DFT results

When the reaction O-H* + ZnEt2 → O-ZnEt* + C2H6 (ZnEt2 = diethylzinc) at a full inhibitor layer of butanethiol (bound by BuSH + OH* → C4H9S* + H2O; 3.3 per nm²), less one molecule per cell, on amorphous HfO2 with 6.7 OH per nm² (1.19 nm² cell, gas at 10 Pa) is calculated with transition-state theory on HSE06-D3(BJ)//r²SCAN+rVV10 (remark: not checked against measurements; one patch of a glass that a learned potential made; with estimated vibrations), the log₁₀ of the net reaction rate per surface site (s⁻¹) at 150 °C, side reactions ignored is 1.6, the log₁₀ of the net reaction rate per surface site (s⁻¹) at 250 °C, side reactions ignored is 1.2 and the log₁₀ of the net reaction rate per surface site (s⁻¹) at 350 °C, side reactions ignored is 0.9.
We ran optB88-vdW//r²SCAN+rVV10 on the reaction [C4H9S]* + TiI4 → I* + [C4H9S]TiI3 at a full inhibitor layer of butanethiol (bound by BuSH → C4H9S* + ½ H2; 6.1 per nm²), less one molecule per cell, on Cu (111), bare (1.48 nm² cell) (remark: not checked against measurements; the separated products may be too high) and found that its overall reaction energy, separated reactants to separated products is -0.04 eV.
When the reaction SiH3(NSi2H6) → SiH2(NSi2H6)* + H* on clean (100) surface of TiN (1.16 nm² cell, gas at 10 Pa) is calculated with transition-state theory on rev-vdW-DF2//r²SCAN+rVV10 (remark: this method missed its lab check on sticking probabilities), the log10 of the first-order rate constant for reaction of the adsorbed species, in s⁻¹, at 250 °C is 3.6 and the log10 of the reactive sticking probability at 250 °C is -2.7.
We ran HSE06-D3(BJ)//r²SCAN+rVV10 on the reaction O-[C3H9Si]* + Mo(MeCp)(CO)2(NO) → O-Mo(CO)2(NO)* + [C3H9Si]MeCp (Mo(MeCp)(CO)2(NO) = dicarbonyl(methylcyclopentadienyl)(nitrosyl)molybdenum) at a full inhibitor layer of (dimethylamino)trimethylsilane (bound by SiMe3(NMe2) + H* → SiC3H9* + C2H7N; 2.8 per nm²), less one molecule per cell, on a-SiO₂ slab with 4.1 surface OH per nm² (1.45 nm² cell) (remark: not checked against measurements; a higher saddle may lie on the way; an unconfirmed saddle; one patch of a glass that a learned potential made; the slab has a lower form) and found that its ETS relative to the separated reactants is 3.10 eV and its activation energy Ea referenced to the adsorbed state is 3.90 eV.
When the reaction MoCl5 → MoCl4* + Cl* at a full inhibitor layer of phenylphosphonic acid (bound by PhPO3H2 → PC6H6O3* + ½ H2; 2.0 per nm²), less one molecule per cell, on bare W(110) (1.48 nm² cell, gas at 10 Pa) is calculated with transition-state theory on r²SCAN+rVV10 (remark: not checked against measurements; from a constrained structure, not a true saddle; with estimated vibrations), the Arrhenius parameter Ea for the rate constant from the adsorbed state at 400 °C is 0.10 eV, the log10 of the forward prefactor in s⁻¹ at 400 °C, with the adsorbed state as the initial state is 13.2, the log10 of the first-order rate constant for reaction of the adsorbed species, in s⁻¹, at 400 °C is 12.4 and the log10 of the one-way (forward) rate per site in s⁻¹ at 400 °C, with no reverse reaction is 4.1.
We ran transition-state theory on rev-vdW-DF2//r²SCAN+rVV10 on H2 adsorbed on a full inhibitor layer of 1-hexyne (bound by BuCCH → C6H9* + ½ H2; 6.3 per nm²) on Ru (0001), bare (1.57 nm² cell, gas at 10 Pa) (remark: r2SCAN+rVV10 missed its lab check on layers' densities and losses) and found that its log10 of the equilibrium fractional coverage by the intact molecule at 250 °C, ignoring reactions is -6.8.
When the reaction C10H23Si* + H2 → C10H24Si + H* at a full inhibitor layer of (dimethylamino)dimethyl(octyl)silane (bound by SiMe2(nOct)(NMe2) + H* → SiC10H23* + C2H7N; 2.7 per nm²) on a-Al₂O₃ slab with 7.2 surface OH per nm² (1.11 nm² cell) is calculated with ωB97M-V//r²SCAN+rVV10 (remark: r2SCAN+rVV10 missed its lab check on layers' densities and losses; one patch of a glass that a learned potential made; the slab has a lower form), the reaction energy to the adsorbed products, relative to the separated reactants is 0.98 eV, the overall reaction energy, separated reactants to separated products is 2.30 eV and the E_des of the gaseous product is 1.31 eV.
We ran r²SCAN+rVV10 on the reaction MoCl5 → MoCl4* + Cl* at a full inhibitor layer of (dimethylamino)dimethyl(3,3,3-trifluoropropyl)silane (bound by SiMe2(C2H4CF3)(NMe2) → SiC7H15NF3* + ½ H2; 2.0 per nm²), less one molecule per cell, on Mo (110), bare (1.54 nm² cell) (remark: not checked against measurements; other bonds change too) and found that its reaction energy to the adsorbed products, relative to the separated reactants is -7.72 eV.
When H2 adsorbed on amorphous Si3N4 with 4.3 NH2 and 4.3 NH per nm², carrying the product of CoCp(CO)2 → Co(C5H5)(CO)* + CO (1.16 nm² cell, gas at 10 Pa) is calculated with transition-state theory on optB88-vdW//r²SCAN+rVV10 (remark: not checked against measurements; one patch of a glass that a learned potential made; the precursor's own reaction is doubtful; the slab has a lower form), the log10 of the equilibrium fractional coverage by the intact molecule at 250 °C, ignoring reactions is -7.9.